Simulation summary

AgCu2PS4 in Pmn21, #31 | HISS | calculated widest gap near the Fermi level: 3.205 eV | calculated gap between filled and empty levels: 3.205 eV
MgSiO3 post-perovskite in Cmcm, #63, Bi-on-Si substitution (Bi_Si), 25% Bi | evGW0@r²SCAN (remark: doubtful) | calculated widest gap near the Fermi level: 2.963 eV; vs experiment: undoped MgSiO3 (enstatite, Pbca): band gap 8.8 eV (300 K, normal-incidence specular reflectance)
ordered Ge0.4375Si0.5625 in Cm, #8, P-on-Si substitution (P_Si) (site 9 of 9), 1 in 27 | HSE06 | calculated widest gap near the Fermi level: 0.906 eV | calculated gap between filled and empty levels: 0.000 eV
Cs2BaThS4 in P2/m, #10, As-on-S substitution (As_S) (next to 1 Th), 6.25% As | HSE06 (remark: doubtful) | calculated widest gap near the Fermi level: 1.245 eV
LiBaOH in P4/nmm, Mg substituting for Li, 1 in 8 | HSE06 | calculated widest gap near the Fermi level: 3.349 eV | calculated gap between filled and empty levels: 0.000 eV
Mg4CdZn3O8 in P1 | r²SCAN | calculated widest gap near the Fermi level: 1.803 eV | calculated gap between filled and empty levels: 1.803 eV
Na2BaMgP2O8 in P-3, #147, S-on-O substitution (S_O) (5-fold site), 1 in 24 | N12-SX | calculated widest gap near the Fermi level: 6.354 eV | calculated gap between filled and empty levels: 6.354 eV
Mg2CdZnTe4 in Amm2, #38, neutral Te vacancy defect (v_Te) (next to 1 Cd, 2 Mg and 1 Zn), 48-atom cell | HISS+SOC | calculated widest gap near the Fermi level: 2.394 eV | calculated gap between filled and empty levels: 2.394 eV